- orthorhombic Co2Cu5(100) (Immm), 4.9 Å film: r2SCAN (remark: doubtful) average DOS within approximately ±0.2 eV of the Fermi level 0.394 states/eV per atom, spin polarization near E_F -10.34 %
- ScSnTe (P4/nmm): r2SCAN average DOS within approximately ±0.2 eV of the Fermi level 0.453 states/eV per atom
- hexagonal HfZr2(11-20) (P6/mmm), 9.9 Å film: r2SCAN average DOS within approximately ±0.2 eV of the Fermi level 1.292 states/eV per atom
- tetragonal Co2Ni(001) (I41/amd), 20.7 Å film: HSE06 (remark: doubtful: the run may have ended in a false, metastable or unconverged electronic or spin state) average DOS within approximately ±0.2 eV of the Fermi level 0.279 states/eV per atom, spin polarization near E_F -14.85 %, maximum site-projected spin moment 2.182 μB
- USi3 (Pm-3m), (311) surface, 12.0 Å film: PBEsol average DOS within approximately ±0.2 eV of the Fermi level 1.181 states/eV per atom
- tetragonal Ca2MgAu(110) (P4/mmm), 10.2 Å film: PBEsol (remark: doubtful) average DOS within approximately ±0.2 eV of the Fermi level 0.800 states/eV per atom
- tetragonal RbK2PtO4(100) (I-4m2), 9.5 Å film: r²SCAN+D3(BJ)-ATM average DOS within approximately ±0.2 eV of the Fermi level 1.414 states/eV per atom
- tetragonal UCuBi2 (P4/nmm): r²SCAN+SOC (remark: not the ground state) average DOS within approximately ±0.2 eV of the Fermi level 0.633 states/eV per atom, maximum site-projected spin moment 2.458 μB, maximum absolute m_orb over all atomic sites 1.908 μB